First-principles data

[r2SCAN meta-GGA] monoclinic hafnium(IV) oxide, Lu-Li pair (Lu_Hf–Li_i), in its lowest form at each charge (remark: not checked against measurements): algebraically smallest eigenvalue of Pij, the elastic dipole tensor, in the 0 charge state (positive if the crystal expands) = 3.8 eV, intermediate eigenvalue of the elastic dipole tensor in charge state 0 (positive for lattice expansion) = 8.0 eV, maximum eigenvalue of the elastic dipole tensor Pij for q = 0 (positive = expansive) = 13.3 eV
[HSE06 hybrid DFT] 4H-SiC (space group P63mc), Si on C's site next to interstitial F, in its lowest form at each charge (remark: not checked against measurements): min eig(Pij), elastic dipole tensor, q = -1, EF − E_VBM = 0 (positive for expansion) = 30.9 eV, elastic dipole tensor, middle principal component, q = -1, EF at VBM, positive if the defect expands the lattice = 32.8 eV, P_max(q = -1, EF = E_VBM), largest eigenvalue of the elastic dipole tensor (positive = expansion) = 39.1 eV